Computed values

* MoKO₃ in Pm-3m, no. 221, wavelength: 1064, thickness: 10: r2SCAN, from the optical spectrum Drude plasma energy ħω_p 5.08 eV